Simulation summary

amorphous InGaZnO4 (a-InGaZnO4), O atom (neighbours Ga at 1.85 Å (which has 5 O), In at 2.14 Å (6 O), In at 2.24 Å (6 O)), quenched sample no. 2, free of defects, convolved with a 1 eV broadening function, energies calibrated on the observed peak of ZnO / r²SCAN with half a core hole (remark: such values missed their lab check; a learned potential made the glass) / onset of the O K-edge absorption (where the cross-section reaches 0.25 Mb) 531.41 eV / centroid of the O K-edge absorption (over 528 to 548 eV) 538.62 eV / peak energy of the O K-edge absorption (1st of 6 peaks) 533.5 eV / peak energy of the O K-edge absorption (2nd of 6 peaks) 535.8 eV / peak energy of the O K-edge absorption (3rd of 6 peaks) 538.0 eV / peak energy of the O K-edge absorption (4th of 6 peaks) 540.2 eV